According to HSEsol+SOC, ScTa5 [P-62m] (at 1 GPa) (remark: doubtful: it includes the strain energy of another functional's geometry) has an enthalpy difference with respect to the Cm structure of 69.89 meV/atom.